Simulation summary

TaN [P-6m2, hexagonal], WC prototype, tensile loading in the [2-1-10] direction at fixed hydrostatic pressure P = 8 GPa, other stresses relaxed, stress and strain referenced to equilibrium at P
functional: DFT-r2SCAN
deformation enthalpy at 27.5% elongation: 860.0 meV per atom

self-trapped holes (a peroxide at charge +2) in amorphous Ga2O3, on atoms within a few Å of an O site at the top of the valence band, originally bonded to Ga at 1.78 Å, Ga at 1.92 Å, Ga at 1.94 Å
functional: DFT-r2SCAN
remark: a learned potential made the glass; not checked against measurements, and a related check on crystals missed; a single hole may be bound too weakly; one site in one model; a lower form of another sort isn't counted
defect correlation energy U_eff: -0.67 eV